Calculated properties

Within r²SCAN, silver on the calcium site in Ca2Nb2O7 [No. 227] (1 out of 8) is found to have a net spin moment of the cell of 1 μB and a largest spin moment on one atom of 0.400 μB.